| crystal | symmetry | case | functional | remark | result |
|---|---|---|---|---|---|
| H interstitial in 1:1:2 (In:Ga:Zn) amorphous In-Ga-Zn oxide | - | structure 6, 162 atoms per cell | HISS + transition-state theory with r²SCAN prefactors | a learned potential made the glass; the activation energy is too high, to judge by measurements | activation energy of the defect diffusion coefficient, charge +1, 100–400 °C 1.14 eV; log10 of the diffusion prefactor in cm²/s (charge +1, 100 to 400 °C) -1.7 |
| Mo(CH3NCH2)(N(CH3)2)3 adsorbed on Mo/Si-terminated tetragonal MoSi2(110) | - | - | RPBE//rev-vdW-DF2 | the same calculation in rev-vdW-DF2 missed its lab check | ΔE_form (ref. Mo(s), CH4(g), NH3(g), H2(g)) 10.51 eV |
| dissociation of adsorbed SiCl4 into adsorbed SiCl3 and adsorbed Cl on the Si-terminated (021) surface of ZrSi2 (c < a < b setting) | - | - | rev-vdW-DF2 | DFT didn't follow the whole path | r(Si···Cl) of the scissile bond in the transition structure 2.12 angstrom; ν_imag of the transition state (magnitude, slab frozen) 101 1/cm; total net Bader charge of the adsorbed species in the TS geometry -0.23 e; ΔZPE‡ (forward) -0.02 eV |
| OH-terminated α-cristobalite SiO2(101) bearing 4.9 single Si–OH groups per square nanometer | - | C atom (in CH3O3Zn; bonded to 3 H and O) of the adsorbed product of the step O-ZnMe* + O3 → O-Zn(OOOMe)* (earlier: ZnMe2 binds at O-H and loses Me as CH4), at a coverage of 0.61/nm² | r²SCAN+rVV10 | the product may have lower forms | internuclear distance of the carbon-hydrogen bond 1.09 angstrom; internuclear distance of the carbon-oxygen bond 1.43 angstrom; vertical offset Δz from the highest non-H atom of the pre-adsorption surface 3.2 angstrom |
| sapphire (Al2O3) | - | Ca at the Al position paired with C at the O position, charge 0, spin 1/2, about C1 symmetry, nucleus: Al with 6 O at 1.84 to 2.02 Å, 2.56 Å from the atom with the most spin | HSE06 | this charge is never the stable one; the isotropic part lacks core polarization | ²⁷Al isotropic hyperfine coupling constant 18.3 MHz; axial part b of the aluminum-27 hyperfine interaction (A∥ = A_iso + 2b) 1.37 MHz |
| a shorted capacitor of polar (Pca21) Hf0.5Zr0.5O2 (111) between Ru(0001) electrodes | - | 6 cation planes thick, ordered alloy, hcp Ru strained to fit the film, abrupt single-domain model, polarization counted from cubic fluorite, with Mo in place of the metal of the electrode's first plane at its top interface, at the bottom electrode | PBEsol with a finer k-mesh on r²SCAN+rVV10 geometries | the same calculation in r2SCAN+rVV10 missed its lab check; includes any change in the interface's bonding | change in electron barrier height on polarisation reversal (pointing away from the electrode minus towards it) -0.25 eV |
| 4H-SiC | P63mc | vanadium (V, which isn't a vacancy) on Si's site next to a vacancy of C, on the hexagonal site of C and the hexagonal site of Si, net spin 1 μB at charge +2 and 2 μB at charge +1, in a metastable form at charge +2 | HISS | this method missed its lab check | (+/2+) CTL above the VBM 0.24 eV; (+/2+) CTL below the CBM 3.44 eV |
| amorphous In-Ga oxide (In:Ga = 3:1) | - | O atom (bonded to 2 In and 1 Ga; 3.42 Å from the defect) at interstitial H (charge +1; as a hydroxyl; nearest metals In at 2.5 Å, In at 2.7 Å, In at 2.9 Å, In at 3.0 Å and In at 3.1 Å) | r2SCAN | such values missed their lab check; a learned potential made the glass | ¹⁷O quadrupole coupling constant (C_Q) 4.40 MHz; η (EFG) 0.36 |
| m-ZrO2 | - | Ge at the Zr position paired with Al at the Zr position, charge 0, spin 1/2, about C1 symmetry, nucleus: Zr with 7 O at 2.03 to 2.29 Å, 2.21 Å from the atom with the most spin | DD-PBE0 on HSE06 geometries | a lower, rearranged state exists; the isotropic part is numerically unsure by about 3 MHz; the isotropic part lacks core polarization | isotropic component of the ⁹¹Zr hyperfine tensor 3.44 MHz |
| non-crystalline In–Ga–Zn oxide with [In]:[Ga]:[Zn] = 2:1:3 | - | Zn atom (with a share of the trapped electrons; neighbours O at 2.02, 2.08 and 2.10 Å; nearest metal Zn at 2.43 Å; 1.63 Å from the defect) at an O vacancy (charge 0; the missing O was bonded to 1 In, 1 Ga and 2 Zn; nearest metals Zn at 1.6 Å, Zn at 1.6 Å, In at 2.0 Å, Ga at 2.3 Å and Zn at 3.3 Å) | r2SCAN | not checked against measurements; a learned potential made the glass; with the core hole its sign may differ | Zn 1s binding energy shift in the initial-state approximation, relative to the Zn mean in the pristine film 0.74 eV; initial-state contribution to the Zn 1s binding energy shift, referenced to the same atom with no defect present 1.02 eV |
| antipolar orthorhombic (Pbca) HfO2 co-doped with 6.25 cat.% Al and 6.25 cat.% Ta | - | in-plane lattice fixed to the polar phase's (001) plane at 0% biaxial strain, most stable orientation of this phase, one Hf28Al2Ta2O64 special quasirandom structure | r²SCAN+rVV10 | - | CN_eff(O) 3.4; average first-shell bond length of O 2.118 angstrom |
| reaction AlH3(N(CH3)3)* → AlH3* + N(CH3)3* on Al-terminated Al3Ta(110) precovered with 7.2 Br per nm² | - | slab cell with a surface area of 1.4 nm² | harmonic transition-state theory on optB88-vdW//rev-vdW-DF2 | the same calculation in rev-vdW-DF2 missed its lab check on clean surfaces' barriers; the layer has a lower arrangement that the search missed; the surface itself rearranges; may include a further rebuilding of the surface; the saddle is mainly another motion than the bond's breaking; may be too fast, as any rise to the separated fragments isn't counted | log10 of the reactive sticking probability at 300 °C, assuming no blocking by the layer -0.9 |
| otherwise H-passivated Si(001)-2×1 surface with rebonded SB steps | - | reaction B2H6(g) → BH3* + BH3(g) (dissociative adsorption) at two neighbouring rebonded atoms at a step's foot (bare Ge and bare Ge), in-plane supercell area 4.73 nm² | RPBE//r²SCAN+rVV10 | not checked against measurements | reactant adsorption energy (negative if bound) 0.11 eV; reaction energy from separated reactants to separated products 0.87 eV |
| amorphous In2O3 | - | O vacancy (charge +2) | r2SCAN | not checked against measurements; a learned potential made the glass; without the cell's charged background, about 0.2 eV higher per unit of positive charge; with the core hole its sign may differ; some sites aren't minima in HSE06; some sites include a lasting rearrangement of the glass | initial-state O 1s binding energy shift (averaged over O atoms within 4 Å of the defect, relative to the same atoms in the defect-free structure, mean of 29 sites) 0.18 eV; defect-induced change in the average initial-state 1s binding energy of the same oxygen atoms within 4 Å of the defect (minimum across 29 sites) -0.02 eV; O 1s core-level shift ΔEB in the initial-state approximation, averaged over all O within 4 Å of the defect and referenced to those atoms without the defect (highest value among 29 sites) 0.37 eV |
| gallium zinc oxide (amorphous, 1 Ga per 5 Zn) | - | O atom (bonded to 4 Zn; 2.39 Å from the defect) at an O vacancy holding two H (charge 0; as two H on metals; the missing O was bonded to 1 Ga and 3 Zn; nearest metals Ga at 1.6 Å, Zn at 2.1 Å, Zn at 2.2 Å, Zn at 3.0 Å and Zn at 3.5 Å) | r2SCAN | such values missed their lab check; a learned potential made the glass; includes a lasting rearrangement of the glass | ¹⁷O quadrupole coupling constant (C_Q) -1.17 MHz; η (EFG) 0.59 |
| CH2N(CH2)CH2(a) → CH2N(CH)CH2(a) + H(a) on the Pt(111) facet | - | - | harmonic transition-state theory on RPBE//rev-vdW-DF2 | - | log10 of the forward rate constant in s⁻¹ at 200 °C -3.8; log10 of the forward rate constant in s⁻¹ at 300 °C -0.9; log10 of the forward rate constant in s⁻¹ at 400 °C 1.2; log₁₀(k_−1/s⁻¹), reverse step, per site with θ = 1 for each reacting adsorbate, T = 300 °C 6.7 |